At the scalar-relativistic r2SCAN level, an isolated pair of neutral Cl and Ti atoms (lowest electronic state found, relative to the separate atoms) (remark: not checked against measurements) shows an interaction energy (0.5 Å apart) of 821.4 eV, an interaction energy (0.6 Å apart) of 492.6 eV and an interaction energy (0.7 Å apart) of 310.8 eV.
According to r2SCAN, an O atom (bonded to 1 In, 1 Ga and 1 Zn; 3.05 Å from the defect) at interstitial H (charge -1; as H on metal; nearest metals In at 1.8 Å, In at 1.9 Å, In at 2.6 Å, Zn at 3.2 Å and In at 3.6 Å) in a-InGaZnO4 model prepared by cooling at 270 K/ps (remark: not checked against measurements; a learned potential made the glass; usually not the lowest form at this charge; without the cell's charged background, about 0.2 eV higher per unit of positive charge; with the core hole its sign may differ) has an initial-state O 1s binding-energy shift (relative to its element's mean in the defect-free film) of -0.33 eV and an initial-state O 1s binding-energy shift (relative to the same atom without the defect) of 0.06 eV.
At the LAK on r2SCAN geometries level, rhombohedral InGaZnO4 (R3m) with Ge substituting for 25% of the Ga (3.1×10²¹ dopants per cm³) (Ga and Zn ordered into separate layers, periodic impurities in the neutral charge state, lattice vectors from r2SCAN before doping, SOC off) (remark: not checked against measurements) shows a dopant scattering potential for electrons (rms matrix element times cell volume, between states 1.12 Å⁻¹ apart and 2.69 eV from the band edge) of 59 eV Å³.
At the binary-encounter-Bethe (BEB) theory on Hartree-Fock orbitals with an ωB97M-V threshold level, gaseous SnCl2(NH2)2 (name: diamidodichlorotin) (remark: not checked against measurements) shows a total electron-impact ionization cross section at 100 eV of 13.7 Å², a total electron-impact ionization cross section at 200 eV of 10.7 Å², a total electron-impact ionization cross section at 500 eV of 6.23 Å² and a total electron-impact ionization cross section at 1000 eV of 3.75 Å².
At the r2SCAN+rVV10 level, isolated Rh atom on defective free-standing ML 1H-MoTe2 (one V_Te, upper Te sublayer) (remark: this method missed its lab check) shows a binding energy (at its deepest site, against the free atom, positive if bound) of 5.32 eV, an energy relative to the free atom (at the transition state for passing through) of -2.70 eV, an energy relative to bulk Rh (at its deepest site) of 0.47 eV, an energy relative to bulk Rh (at the transition state for passing through) of 3.09 eV, an energy relative to an adatom on the pristine sheet (at its deepest site) of -2.25 eV and an energy relative to an adatom on the pristine sheet (at the transition state for passing through) of 0.37 eV.
At the optB88-vdW//rev-vdW-DF2 level, breakdown of CH2OH already adsorbed on ruthenium (10-15) into CH2* and OH* (remark: the same calculation in rev-vdW-DF2 missed its lab check) shows an activation barrier from the adsorbed reactant of 0.51 eV.
According to HSE06, an aluminum dopant on a hafnium site (Al_Hf) in monoclinic HfO2 [P2_1/c, No. 14] (charge 0, spin 1/2, about C1 symmetry, nucleus: O with 3 Hf at 2.03 to 2.16 Å, 2.94 Å from the atom with the most spin) (remark: a lower, rearranged state exists) has a principal ¹⁷O hyperfine value (smallest in size) of 0.23 MHz, a principal ¹⁷O hyperfine value (middle in size) of 0.50 MHz, a principal ¹⁷O hyperfine value (largest in size) of -12.0 MHz and a core-polarization part of the isotropic ¹⁷O hyperfine coupling of 3.32 MHz.
At the r2SCAN+rVV10//rev-vdW-DF2 level, the dissociation of adsorbed NHN into adsorbed N2 and H on Rh(211) (remark: not checked against measurements; the slab's lower magnetic state isn't used) shows a reaction energy (each species adsorbed separately) of -0.55 eV.
According to ωB97X-D3(BJ), gaseous Si(SiH3)F2⁻ (singlet, anion of: difluoro(silyl)silicon) has a zero-point energy of 0.773 eV, a lowest harmonic wavenumber of 95 cm-1 and a highest harmonic wavenumber of 2104 cm-1.
At the rev-vdW-DF2 level, CH3CH2CH2CH3(ads) on W(110) shows a zero-point energy change on adsorption of -0.05 eV, a net Bader charge on the adsorbate of -0.07 e, a work function change on adsorption (one adsorbate per 1.14 nm²) of -0.57 eV and a highest harmonic wavenumber of the adsorbate of 3008 cm-1.
At the CCSD(T)//ωB97X-D3(BJ) level, the gas-phase dissociative ionization e⁻ + MeCN → CMe⁺ + N + 2 e⁻ (parent molecule: acetonitrile) shows a thermochemical threshold energy at 0 K of 17.58 eV.
According to HSE06-D3(BJ) on r2SCAN+rVV10 geometries, one Se atom on free-standing graphene with a single C vacancy (remark: r2SCAN+rVV10 missed the one such barrier measured; only between two bound sites, not for getting free; partly strain, at r2SCAN+rVV10's lattice constant) has a barrier to pass through the sheet from where it lands of 4.01 eV.